Relaxed structures from a DFT study of these cases:
- C on Ga's site with added H near the interface of Si3N4 on the polar faces of GaN
- C on Ga's site near the interface of Si3N4 on the polar faces of GaN

They can include metastable forms and reference structures, such as a clean host or a free molecule. Learned potentials proposed many of the starting structures, and made any amorphous part.

A periodic cell (CGa74H22N146Si50, charge +2), relaxed in r2SCAN:
293
Lattice="11.4786 0 0 -0.4415 11.4701 0 -0.2932 -0.2245 23.9293" pbc="T T T"
H 7.256 10.298 0.028
N 10.159 1.234 0.45
N 0.034 6.634 0.544
N 9.184 4.409 0.69
N 6.994 1.968 0.816
N 3.841 2.716 0.846
N 0.764 3.571 0.842
N 6.133 4.984 0.773
N 2.17 8.861 0.848
N 10.542 9.64 0.798
N 4.307 11.088 0.785
N 1.688 0.436 0.855
N 3.059 5.779 0.885
N 8.307 7.359 0.938
N 5.267 8.08 0.916
N 7.42 10.403 1.018
Ga 8.74 2.504 1.258
Ga 9.233 10.976 1.325
Ga 0.404 1.684 1.365
Ga 5.692 3.176 1.419
Ga 10.951 4.879 1.424
Ga 4.754 6.264 1.432
Ga 1.784 7.033 1.374
Ga 10.137 7.844 1.355
Ga 0.845 10.187 1.399
Ga 6.533 0.272 1.455
Ga 3.377 0.903 1.461
Ga 2.584 4.087 1.476
Ga 7.848 5.564 1.469
Ga 3.919 9.34 1.511
Ga 7.002 8.617 1.574
N 0.357 1.749 3.349
N 8.798 2.513 3.285
N 10.107 7.853 3.325
N 9.22 10.944 3.311
N 6.537 0.196 3.416
N 3.478 0.953 3.416
N 5.655 3.268 3.385
N 2.568 4.009 3.426
N 10.966 4.84 3.351
N 7.876 5.556 3.397
N 4.814 6.323 3.413
N 1.691 7.097 3.368
N 3.911 9.366 3.437
N 0.821 10.129 3.377
N 7.005 8.616 3.483
Ga 1.684 0.458 3.992
Ga 10.093 1.242 3.996
Ga 7.014 1.999 3.959
Ga 3.901 2.74 4.033
Ga 0.799 3.517 4.007
Ga 9.212 4.275 3.994
Ga 6.105 5.035 4.034
Ga 3.019 5.816 3.995
Ga -0.052 6.608 4.024
Ga 8.354 7.341 4.027
Ga 2.121 8.865 4.039
Ga 10.534 9.656 3.978
Ga 7.46 10.429 4.022
Ga 5.235 8.09 4.078
Ga 4.346 11.162 4.065
N 7.006 1.989 5.942
N 10.534 9.662 5.943
N 1.689 0.468 5.974
N 10.094 1.23 5.968
N 3.901 2.752 5.992
N 0.8 3.526 5.978
N 9.213 4.286 5.963
N 6.118 5.042 5.99
N 3.009 5.822 5.978
N -0.073 6.592 5.984
N 8.349 7.351 5.983
N 5.239 8.103 6.03
N 2.127 8.877 6.004
N 7.459 10.41 5.99
N 4.343 11.164 6.017
Ga 6.562 0.21 6.599
Ga 3.446 0.973 6.625
Ga 0.38 1.739 6.625
Ga 8.762 2.493 6.583
Ga 5.674 3.245 6.59
Ga 2.574 4.031 6.6
Ga 10.976 4.806 6.609
Ga 7.887 5.566 6.579
Ga 4.776 6.305 6.603
Ga 1.691 7.093 6.623
Ga 10.11 7.904 6.596
Ga 7.02 8.623 6.606
Ga 3.895 9.378 6.62
Ga 0.806 10.166 6.636
Ga 9.226 10.918 6.622
N 8.754 2.496 8.544
N 6.552 0.188 8.575
N 3.454 0.975 8.592
N 0.391 1.744 8.61
N 5.67 3.243 8.554
N 2.573 4.029 8.569
N 10.978 4.826 8.6
N 7.886 5.589 8.551
N 4.766 6.292 8.566
N 1.657 7.095 8.609
N 10.119 7.959 8.554
N 7.036 8.604 8.606
N 3.898 9.354 8.574
N 0.817 10.169 8.612
N 9.228 10.917 8.586
Ga 9.192 4.281 9.124
Ga 6.116 5.025 9.138
Ga 8.419 7.353 9.133
Ga 5.237 8.078 9.131
Ga 10.091 1.233 9.197
Ga 6.99 1.977 9.184
Ga 3.896 2.761 9.21
Ga 0.831 3.526 9.232
Ga 2.982 5.808 9.197
Ga -0.135 6.648 9.174
Ga 2.125 8.883 9.221
Ga 7.468 10.417 9.182
Ga 4.323 11.147 9.175
Ga 1.712 0.459 9.293
Ga 10.559 9.71 9.382
N 10.065 1.264 11.139
N 9.167 4.303 11.061
N 6.124 5.004 11.103
N 5.311 8.026 11.085
N 4.291 11.088 11.127
N 6.981 1.948 11.16
N 3.891 2.784 11.179
N 0.817 3.562 11.235
N 2.923 5.839 11.154
N 11.074 6.775 11.221
N 8.671 7.339 11.188
N 2.144 8.847 11.183
N 7.469 10.383 11.175
N 1.749 0.466 11.295
N 10.586 9.803 11.343
Ga 7.089 8.576 11.589
Ga 6.496 0.14 11.726
Ga 8.755 2.52 11.708
Ga 10.907 4.792 11.671
Ga 7.85 5.521 11.725
Ga 4.752 6.251 11.684
Ga 3.947 9.277 11.734
Ga 3.516 0.981 11.842
Ga 5.665 3.212 11.777
Ga 1.61 7.121 11.819
C 9.945 7.365 11.847
Ga 0.35 1.714 11.856
Ga 2.584 4.067 11.93
Ga 9.198 10.989 11.857
Ga 0.886 10.118 12.002
N 9.95 7.577 13.221
H 0.191 1.558 13.394
H 3.938 1.174 13.474
N 6.95 8.218 13.54
N 6.121 -0.037 13.555
N 8.922 2.946 13.552
N 10.779 5.138 13.587
N 8.024 5.729 13.65
N 4.999 6.057 13.577
N 1.409 7.112 13.723
N 4.05 8.657 13.738
N 5.568 3.136 13.839
N 2.932 4.258 13.795
H 6.963 9.158 13.934
N 9.01 0.022 13.972
H -0.052 4.45 14.03
N 1.56 9.797 13.959
H 6.533 3.359 14.101
Si 9.121 4.535 14.109
Si 8.397 7.329 14.102
H 4.266 9.591 14.127
Si -0.172 6.744 14.199
Si 5.381 7.532 14.223
Si 4.54 4.599 14.351
Si 5.477 1.302 14.515
H 0.442 2.63 14.464
Si 2.37 8.34 14.493
H 9.313 11.007 14.523
Si 8.812 1.738 14.74
Si 6.953 11.285 14.672
N 0.538 3.386 15.149
Si 0.897 10.593 15.249
N 7.204 1.432 15.283
Si 2.166 3.883 15.268
N 1.51 0.801 15.492
N 8.52 7.921 15.731
N 10.671 10.626 15.667
N 3.37 2.715 15.831
N 9.194 4.315 15.765
N 4.622 0.414 15.889
N 10.084 1.829 15.921
N -0.414 6.802 15.926
N 5.713 7.641 15.891
N 6.59 10.156 15.878
N 4.702 4.815 16.071
Si 10.611 3.443 16.189
N 2.814 8.025 16.157
Si -0.113 0.791 16.278
Si 3.003 1.158 16.287
H 9.031 5.09 16.397
N 1.945 5.253 16.37
Si 7.06 8.592 16.433
Si 9.815 7.599 16.863
Si 4.381 7.908 16.91
N 1.298 10.018 16.885
Si 5.254 10.848 16.911
H 6.405 2.038 17.039
Si 4.533 3.323 16.979
Si 0.495 5.748 17.129
Si 3.438 5.378 17.193
Si -0.353 10.194 17.297
N 4.256 9.55 17.524
N 11.075 4.22 17.603
Si 2.512 9.155 17.608
N 5.682 2.332 17.703
H 6.807 6.026 17.814
N 2.575 1.347 17.926
N 10.293 8.912 17.911
N -0.142 0.308 17.994
N 9.383 6.437 18.029
N 6.844 0.095 18.143
N 4.07 6.677 18.087
N 7.116 8.749 18.128
N 3.48 3.986 18.179
H 2.041 0.604 18.352
N 0.594 6.761 18.54
H 8.731 2.142 18.694
Si 7.923 5.98 18.774
Si 2.665 2.721 18.942
Si 7.376 10.354 18.869
Si 5.907 1.263 19.142
N 9.658 2.202 19.106
Si 10.067 3.881 19.057
N 8.362 4.423 19.323
Si 10.559 6.511 19.335
N 2.107 8.84 19.326
Si 10.369 0.68 19.421
N 8.98 10.668 19.484
Si 10.104 9.289 19.631
Si 6.505 8.111 19.715
Si 4.277 6.261 19.823
N 4.976 -0.076 19.939
Si 1.595 7.261 19.928
N 1.291 3.021 19.965
N 3.819 2.289 20.112
N 10.934 4.988 20.055
N 5.424 4.889 20.154
N 2.555 5.852 20.245
N 7.502 6.845 20.226
N 9.888 7.758 20.284
N 4.895 7.912 20.253
N 6.642 9.742 20.298
N 6.409 2.466 20.351
Si 7.12 4.033 20.434
N 2.142 0.313 20.507
Si 1.124 4.649 20.613
N -0.031 9.882 20.571
Si 1.718 10.058 20.582
Si 3.778 0.729 20.797
Si 4.901 3.355 20.757
Si 4.779 9.728 20.799
N 10.989 0.925 21.134
Si 1.13 1.59 21.062
H -0.393 10.694 21.093
N 0.696 7.362 21.539
Si 8.698 7.358 21.462
H 0.155 8.226 21.501
N 3.14 9.87 21.668
Si 7.262 10.085 21.909
N 8.366 0.276 22.142
N 7.365 4.298 22.17
N 0.772 4.827 22.318
N 8.208 8.735 22.302
N 4.523 3.627 22.413
N 9.55 6.021 22.355
N 5.532 10.137 22.393
H 7.562 0.815 22.488
N 4.081 0.931 22.473
Si 9.802 1.253 22.507
N 1.678 2.297 22.541
N 10.123 3.03 22.52
H 5.494 6.114 22.564
Si -0.162 6.236 22.648
Si 8.97 4.392 22.84
Si 0.383 3.35 23.048
Si 5.788 4.719 22.951
Si 4.056 10.82 22.963
Si 3.432 2.399 23.053
H 10.185 9.402 23.705
H 5.011 7.908 23.825
H 1.939 8.638 23.755
H 7.957 7.285 23.856

A periodic cell (CGa74H22N146Si50), relaxed in r2SCAN:
293
Lattice="11.4786 0 0 -0.4415 11.4701 0 -0.2932 -0.2245 23.9293" pbc="T T T"
H 7.222 10.287 0.018
N 10.153 1.221 0.442
N 0.024 6.617 0.542
N 9.176 4.394 0.682
N 1.672 0.415 0.832
N 6.983 1.949 0.792
N 3.833 2.7 0.842
N 0.756 3.551 0.836
N 6.125 4.966 0.769
N 2.151 8.841 0.834
N 10.524 9.621 0.785
N 4.294 11.078 0.777
N 3.043 5.758 0.86
N 8.292 7.34 0.922
N 5.248 8.063 0.893
N 7.404 10.388 1.006
Ga 8.726 2.482 1.257
Ga 9.219 10.956 1.322
Ga 0.392 1.661 1.367
Ga 5.684 3.154 1.416
Ga 10.942 4.857 1.424
Ga 4.736 6.244 1.419
Ga 1.773 7.012 1.376
Ga 10.122 7.825 1.353
Ga 0.825 10.168 1.395
Ga 6.519 0.259 1.456
Ga 3.355 0.885 1.459
Ga 2.574 4.069 1.475
Ga 7.837 5.546 1.466
Ga 3.9 9.324 1.492
Ga 6.984 8.598 1.559
N 0.333 1.71 3.343
N 8.777 2.474 3.271
N 10.95 4.803 3.34
N 10.086 7.819 3.311
N 9.198 10.912 3.3
N 6.509 0.172 3.404
N 3.443 0.921 3.408
N 5.63 3.231 3.37
N 2.549 3.973 3.412
N 7.855 5.521 3.38
N 4.792 6.289 3.382
N 1.673 7.064 3.356
N 3.883 9.34 3.41
N 0.788 10.098 3.365
N 6.98 8.588 3.46
Ga 1.653 0.417 4.011
Ga 10.069 1.205 4.009
Ga 6.991 1.972 3.97
Ga 3.877 2.703 4.04
Ga 0.782 3.476 4.009
Ga 9.192 4.237 3.986
Ga 6.079 5.001 4.021
Ga 3.002 5.777 3.993
Ga -0.074 6.573 4.024
Ga 8.329 7.307 4.02
Ga 2.094 8.838 4.033
Ga 10.505 9.618 3.989
Ga 7.434 10.403 4.014
Ga 5.204 8.057 4.055
Ga 4.316 11.132 4.06
N 6.976 1.959 5.935
N 9.189 4.231 5.928
N 10.488 9.604 5.947
N 1.643 0.405 5.986
N 10.061 1.177 5.977
N 3.866 2.697 5.99
N 0.78 3.459 5.961
N 6.082 4.991 5.956
N 2.994 5.762 5.951
N -0.094 6.541 5.963
N 8.311 7.304 5.951
N 5.19 8.06 5.982
N 2.089 8.846 5.982
N 7.422 10.387 5.962
N 4.303 11.129 6
Ga 6.52 0.181 6.597
Ga 3.398 0.921 6.643
Ga 8.733 2.455 6.599
Ga 5.637 3.209 6.605
Ga 2.541 3.982 6.613
Ga 10.953 4.745 6.598
Ga 7.855 5.509 6.56
Ga 4.759 6.261 6.599
Ga 1.684 7.046 6.6
Ga 10.069 7.829 6.618
Ga 6.972 8.589 6.57
Ga 3.862 9.337 6.612
Ga 9.183 10.862 6.644
Ga 0.344 1.687 6.657
Ga 0.752 10.099 6.664
N 10.965 4.729 8.535
N 7.848 5.5 8.479
N 4.77 6.243 8.541
N 1.706 7.044 8.529
N 6.955 8.599 8.492
N 3.858 9.325 8.547
N 6.484 0.178 8.55
N 3.364 0.908 8.604
N 0.344 1.664 8.637
N 8.723 2.448 8.552
N 5.614 3.195 8.557
N 2.533 3.966 8.572
N 10.067 7.828 8.552
N 9.169 10.841 8.62
N 0.72 10.064 8.661
Ga 9.182 4.265 9.126
Ga 8.288 7.299 9.147
Ga 5.21 8.041 9.127
Ga 10.036 1.17 9.223
Ga 6.953 1.949 9.194
Ga 3.844 2.693 9.227
Ga 6.111 4.976 9.17
Ga 2.998 5.748 9.189
Ga -0.08 6.548 9.174
Ga 2.105 8.814 9.212
Ga 7.364 10.366 9.172
Ga 4.266 11.108 9.177
Ga 1.629 0.35 9.342
Ga 0.789 3.46 9.273
Ga 10.43 9.544 9.379
N 0.055 6.506 11.022
N 8.176 7.311 10.978
N 9.197 4.318 11.053
N 6.132 4.918 11.128
N 3.062 5.721 11.143
N 5.208 8.015 11.059
N 7.238 10.414 11.12
N 4.189 11.078 11.12
N 9.984 1.192 11.168
N 6.953 1.949 11.17
N 3.834 2.675 11.192
N 2.199 8.774 11.171
N 1.604 0.251 11.35
N 0.795 3.418 11.287
N 10.017 9.559 11.48
Ga 10.965 4.867 11.624
Ga 6.994 8.562 11.615
Ga 6.358 0.173 11.711
Ga 8.736 2.578 11.703
Ga 7.889 5.642 11.673
Ga 4.834 6.224 11.688
Ga 1.706 6.995 11.652
Ga 3.955 9.253 11.715
Ga 5.609 3.185 11.757
Ga 3.381 0.894 11.893
Ga 0.279 1.607 11.9
Ga 2.573 3.997 11.906
Ga 8.861 11.026 11.898
Ga 1.01 9.886 12.183
C 10.726 8.888 12.396
H 0.113 1.473 13.446
N 10.204 8.115 13.444
H 3.653 1.084 13.467
N 6.058 0.043 13.567
N 8.934 3.033 13.558
N 10.844 5.307 13.592
N 8.224 5.936 13.602
N 5.063 6.129 13.607
N 7.011 8.392 13.553
N 2.922 4.39 13.815
N 1.583 7.08 13.766
N 4.159 8.706 13.76
N 8.984 0.042 13.93
N 5.537 3.15 13.871
H 2.031 6.152 13.944
H 0.031 4.648 14.037
Si 8.47 7.594 13.997
H 6.52 3.392 14.051
Si 9.189 4.664 14.077
H 4.391 9.664 14.077
N 1.689 9.768 14.083
Si -0.162 6.922 14.216
Si 5.58 7.635 14.184
H 0.443 2.688 14.409
Si 4.568 4.689 14.358
H 9.297 11.012 14.442
Si 5.579 1.371 14.599
Si 2.566 8.385 14.553
Si 6.93 11.226 14.616
Si 8.819 1.778 14.707
N 0.557 3.418 15.123
N 7.243 1.426 15.279
Si 2.183 3.902 15.278
Si 0.961 10.593 15.311
N 1.549 0.809 15.508
N 9.23 4.378 15.739
N 8.577 8.007 15.741
N 10.725 10.632 15.685
N 3.381 2.751 15.838
N 4.663 0.476 15.933
N 10.103 1.85 15.893
N 5.778 7.662 15.905
N 6.597 10.216 15.922
N -0.35 6.872 15.959
N 4.714 4.856 16.089
Si 10.623 3.475 16.153
N 2.889 8.023 16.21
Si -0.093 0.809 16.259
Si 3.036 1.19 16.293
H 9.101 5.162 16.367
N 1.962 5.28 16.379
Si 7.109 8.641 16.4
Si 9.837 7.654 16.859
Si 4.471 7.931 16.93
N 1.347 10.039 16.949
Si 5.294 10.887 16.933
Si 4.546 3.365 16.983
H 6.436 2.096 17.066
Si 0.508 5.782 17.13
Si 3.457 5.42 17.203
Si -0.315 10.223 17.325
N 11.09 4.236 17.587
Si 2.571 9.162 17.64
N 4.303 9.579 17.553
N 5.705 2.387 17.721
H 6.831 6.056 17.799
N 2.598 1.378 17.931
N 10.338 8.941 17.944
N -0.126 0.344 17.994
N 9.414 6.473 18.027
N 4.112 6.7 18.113
N 7.147 8.788 18.124
N 6.88 0.146 18.174
N 3.491 4.021 18.188
H 2.07 0.63 18.351
N 0.624 6.771 18.562
H 8.745 2.157 18.682
Si 7.949 6.009 18.754
Si 2.681 2.749 18.943
Si 7.402 10.382 18.873
Si 10.079 3.902 19.035
N 9.665 2.224 19.108
Si 5.931 1.293 19.153
N 8.373 4.448 19.311
Si 10.579 6.534 19.336
Si 10.384 0.704 19.417
N 2.142 8.843 19.354
N 9.004 10.69 19.499
Si 10.128 9.309 19.648
Si 6.531 8.139 19.698
Si 4.302 6.282 19.836
N 4.994 -0.053 19.944
Si 1.618 7.268 19.947
N 1.304 3.034 19.965
N 10.944 5.001 20.049
N 3.83 2.312 20.116
N 5.441 4.907 20.169
N 7.52 6.865 20.213
N 2.58 5.865 20.266
N 9.911 7.775 20.299
N 4.926 7.934 20.266
N 6.66 9.765 20.299
N 6.424 2.491 20.363
Si 7.129 4.065 20.426
N 2.16 0.324 20.503
Si 1.13 4.659 20.613
N -0.007 9.893 20.598
Si 1.74 10.067 20.592
Si 3.793 0.75 20.793
Si 4.915 3.372 20.764
Si 4.801 9.744 20.799
N 11.003 0.939 21.131
Si 1.143 1.6 21.056
H -0.365 10.712 21.109
Si 8.708 7.367 21.457
H 0.173 8.23 21.522
N 0.711 7.364 21.56
N 3.157 9.879 21.674
Si 7.275 10.097 21.909
N 8.374 0.286 22.136
N 7.37 4.315 22.167
N 0.772 4.825 22.316
N 8.217 8.744 22.299
N 4.525 3.635 22.417
N 9.552 6.023 22.35
N 5.547 10.154 22.395
H 7.575 0.816 22.508
N 4.092 0.94 22.469
Si 9.81 1.256 22.506
N 1.686 2.301 22.536
N 10.126 3.031 22.516
H 5.499 6.117 22.573
Si -0.162 6.233 22.653
Si 8.972 4.392 22.84
Si 0.385 3.346 23.045
Si 5.792 4.719 22.953
Si 4.063 10.827 22.96
Si 3.435 2.401 23.052
H 1.91 8.613 23.742
H 10.16 9.381 23.693
H 7.945 7.259 23.84
H 4.991 7.888 23.802

A periodic cell (CGa74H22N146Si50), relaxed in r2SCAN:
293
Lattice="11.4786 0 0 -0.4415 11.4701 0 -0.2932 -0.2245 23.9293" pbc="T T T"
H 7.216 10.286 0.018
N 10.152 1.219 0.441
N 0.022 6.615 0.542
N 9.175 4.392 0.683
N 1.67 0.414 0.83
N 6.981 1.947 0.79
N 3.831 2.698 0.843
N 0.755 3.55 0.836
N 6.125 4.965 0.77
N 2.149 8.84 0.832
N 10.523 9.619 0.783
N 4.293 11.076 0.778
N 3.042 5.756 0.857
N 8.29 7.338 0.921
N 5.247 8.061 0.891
N 7.402 10.386 1.005
Ga 8.724 2.481 1.258
Ga 9.217 10.954 1.32
Ga 0.391 1.66 1.368
Ga 5.683 3.152 1.416
Ga 10.941 4.855 1.425
Ga 4.735 6.242 1.418
Ga 1.772 7.01 1.374
Ga 10.12 7.823 1.352
Ga 0.823 10.166 1.393
Ga 6.518 0.258 1.456
Ga 3.353 0.883 1.459
Ga 2.573 4.068 1.475
Ga 7.837 5.544 1.467
Ga 3.899 9.322 1.491
Ga 6.982 8.596 1.558
N 0.331 1.709 3.342
N 8.775 2.473 3.27
N 10.948 4.801 3.339
N 10.083 7.818 3.308
N 9.196 10.91 3.297
N 6.507 0.172 3.403
N 3.441 0.919 3.408
N 5.628 3.229 3.37
N 2.547 3.972 3.41
N 7.854 5.519 3.38
N 4.791 6.287 3.38
N 1.671 7.062 3.353
N 3.881 9.338 3.408
N 0.785 10.096 3.363
N 6.978 8.586 3.459
Ga 1.651 0.416 4.009
Ga 10.066 1.204 4.007
Ga 6.989 1.971 3.969
Ga 3.874 2.703 4.039
Ga 0.78 3.476 4.008
Ga 9.19 4.236 3.986
Ga 6.077 5 4.021
Ga 3.001 5.776 3.992
Ga -0.076 6.571 4.022
Ga 8.328 7.306 4.019
Ga 2.092 8.836 4.029
Ga 10.502 9.616 3.986
Ga 7.432 10.401 4.012
Ga 5.202 8.054 4.054
Ga 4.314 11.13 4.058
N 6.973 1.958 5.933
N 9.188 4.231 5.928
N 2.992 5.76 5.947
N 10.483 9.601 5.944
N 1.639 0.404 5.983
N 10.056 1.177 5.973
N 3.863 2.698 5.989
N 0.778 3.462 5.959
N 6.079 4.99 5.955
N -0.096 6.54 5.959
N 8.309 7.303 5.95
N 5.188 8.057 5.981
N 2.088 8.843 5.976
N 7.42 10.386 5.96
N 4.301 11.127 5.997
Ga 6.517 0.18 6.594
Ga 3.396 0.921 6.636
Ga 0.34 1.69 6.649
Ga 8.73 2.456 6.598
Ga 5.634 3.208 6.603
Ga 2.539 3.983 6.616
Ga 10.951 4.747 6.601
Ga 7.852 5.508 6.56
Ga 4.754 6.258 6.601
Ga 1.682 7.042 6.596
Ga 10.067 7.825 6.617
Ga 6.97 8.587 6.568
Ga 3.859 9.333 6.609
Ga 9.179 10.862 6.641
Ga 0.749 10.094 6.654
N 6.482 0.177 8.548
N 8.718 2.451 8.55
N 10.964 4.733 8.536
N 7.843 5.5 8.478
N 4.762 6.238 8.542
N 1.704 7.041 8.518
N 6.953 8.598 8.491
N 3.855 9.321 8.544
N 3.362 0.908 8.596
N 0.337 1.67 8.626
N 5.611 3.193 8.554
N 2.531 3.97 8.574
N 10.065 7.821 8.551
N 0.716 10.057 8.65
N 9.164 10.843 8.618
Ga 9.181 4.269 9.127
Ga 8.286 7.296 9.148
Ga 5.209 8.034 9.121
Ga 10.032 1.175 9.217
Ga 6.95 1.949 9.193
Ga 3.84 2.696 9.222
Ga 6.107 4.974 9.169
Ga 2.987 5.755 9.208
Ga -0.071 6.551 9.188
Ga 2.101 8.8 9.206
Ga 7.358 10.365 9.172
Ga 4.263 11.105 9.167
Ga 1.619 0.352 9.309
Ga 0.786 3.465 9.276
Ga 10.423 9.54 9.361
N 0.074 6.516 11.03
N 8.172 7.311 10.978
N 9.196 4.324 11.052
N 6.13 4.911 11.126
N 5.208 8.005 11.053
N 7.229 10.414 11.123
N 4.186 11.073 11.113
N 9.978 1.203 11.162
N 6.951 1.947 11.17
N 3.83 2.672 11.187
N 3.053 5.731 11.155
N 2.186 8.768 11.162
N 1.582 0.253 11.306
N 0.792 3.423 11.287
N 10.017 9.574 11.473
Ga 10.964 4.885 11.628
Ga 6.989 8.56 11.615
Ga 6.349 0.175 11.716
Ga 8.733 2.587 11.7
Ga 7.884 5.642 11.675
Ga 4.826 6.213 11.691
Ga 3.948 9.24 11.684
Ga 3.36 0.894 11.846
Ga 5.604 3.179 11.754
Ga 1.7 6.989 11.77
Ga 0.273 1.617 11.888
Ga 2.57 4.008 11.918
Ga 8.856 11.037 11.881
Ga 0.948 9.89 12.069
C 10.698 8.919 12.432
H 3.516 0.981 13.432
H 0.137 1.449 13.436
N 10.18 8.133 13.449
N 6.051 0.065 13.579
N 8.941 3.035 13.557
N 10.841 5.326 13.591
N 8.224 5.936 13.601
N 5.09 6.1 13.603
N 7.009 8.391 13.554
N 1.498 7.247 13.748
N 2.965 4.313 13.798
N 4.167 8.668 13.752
N 8.984 0.043 13.921
N 5.559 3.133 13.883
H 6.546 3.38 14.04
H 0.049 4.683 14.017
Si 8.473 7.594 13.991
H 2.626 10.633 13.988
Si 9.203 4.673 14.075
H 4.435 9.606 14.094
N 1.884 9.927 14.106
Si -0.112 6.946 14.211
Si 5.593 7.604 14.18
H 0.452 2.701 14.399
Si 4.573 4.67 14.354
H 9.297 11.007 14.422
Si 2.58 8.291 14.537
Si 5.627 1.393 14.634
Si 6.935 11.219 14.615
Si 8.836 1.779 14.703
N 0.568 3.423 15.117
N 7.271 1.419 15.299
Si 2.192 3.928 15.256
Si 0.964 10.622 15.367
N 1.561 0.82 15.537
N 9.233 4.373 15.736
N 8.577 8.005 15.739
N 10.74 10.625 15.678
N 4.668 0.482 15.937
N 10.116 1.852 15.889
N 3.386 2.765 15.856
N 5.782 7.656 15.903
N 6.597 10.212 15.922
N -0.349 6.873 15.964
Si 10.636 3.484 16.144
N 4.721 4.862 16.09
N 2.896 8.018 16.213
Si -0.091 0.817 16.273
Si 3.052 1.215 16.316
H 9.102 5.153 16.367
N 1.966 5.281 16.384
Si 7.111 8.636 16.398
Si 9.835 7.64 16.854
Si 4.479 7.924 16.93
Si 5.298 10.883 16.939
Si 4.555 3.377 16.992
N 1.336 10.009 16.956
H 6.45 2.106 17.082
Si 0.513 5.789 17.123
Si 3.458 5.422 17.202
Si -0.329 10.211 17.335
N -0.385 4.236 17.585
Si 2.577 9.143 17.646
N 4.304 9.577 17.552
N 5.709 2.389 17.729
H 6.829 6.051 17.802
N 2.603 1.38 17.948
N 10.319 8.935 17.945
N -0.133 0.334 17.992
N 9.411 6.467 18.03
N 4.116 6.7 18.117
N 7.142 8.785 18.124
N 6.881 0.144 18.177
N 3.5 4.029 18.201
H 2.084 0.629 18.375
N 0.623 6.773 18.565
H 8.754 2.153 18.662
Si 7.947 6.003 18.756
Si 7.4 10.377 18.876
Si 2.687 2.759 18.951
Si 10.081 3.901 19.029
N 9.667 2.221 19.103
Si 5.931 1.292 19.159
N 8.373 4.442 19.312
Si 10.578 6.529 19.335
Si 10.379 0.701 19.424
N 2.145 8.839 19.357
N 9.002 10.687 19.502
Si 6.529 8.135 19.699
Si 10.122 9.303 19.652
Si 4.302 6.278 19.838
N 4.993 -0.055 19.945
N 1.305 3.034 19.967
N 10.943 4.997 20.048
Si 1.616 7.265 19.951
N 3.832 2.311 20.124
N 5.444 4.904 20.174
N 7.519 6.862 20.214
N 2.579 5.863 20.27
N 9.911 7.769 20.301
N 4.925 7.931 20.27
N 6.659 9.761 20.301
N 6.425 2.487 20.369
Si 7.131 4.061 20.429
N 2.159 0.321 20.506
Si 1.128 4.658 20.615
N -0.008 9.891 20.592
Si 1.74 10.064 20.594
Si 3.792 0.748 20.796
Si 4.918 3.369 20.77
Si 4.8 9.74 20.802
N 11.003 0.938 21.131
Si 1.144 1.599 21.057
H -0.365 10.71 21.104
Si 8.707 7.363 21.458
H 0.17 8.227 21.524
N 0.71 7.364 21.563
N 3.157 9.876 21.676
Si 7.275 10.094 21.91
N 8.373 0.283 22.136
N 7.37 4.312 22.169
N 0.77 4.823 22.317
N 8.218 8.741 22.298
N 4.525 3.633 22.421
N 9.552 6.019 22.351
N 5.546 10.152 22.396
H 7.574 0.814 22.507
N 4.091 0.938 22.471
Si 9.808 1.254 22.509
N 1.685 2.299 22.537
N 10.125 3.028 22.516
H 5.5 6.116 22.575
Si -0.163 6.231 22.655
Si 8.972 4.39 22.841
Si 0.384 3.345 23.046
Si 5.793 4.718 22.956
Si 4.062 10.825 22.963
Si 3.435 2.4 23.055
H 1.909 8.611 23.74
H 10.158 9.379 23.691
H 7.943 7.256 23.839
H 4.99 7.885 23.801
